Computed values

PbZrO4 (space group I41/a), (114) surface by r2SCAN+rVV10 → surface energy γ 1.27 J/m^2
InCuTeS (space group I212121) by the Bethe-Salpeter equation for an X-ray absorption spectrum (on r2SCAN's bands) → BSE-calculated cross-section σ at the first peak of the sulfur K-edge NEXAFS spectrum 0.21 Mb